Simulation summary

* HfCl4 (space group P2/c, no. 13): rev-vdW-DF2 (remark: has imaginary modes) shortest Cl-Cl interatomic distance 3.314 Å, minimum Cl-Hf distance 2.316 Å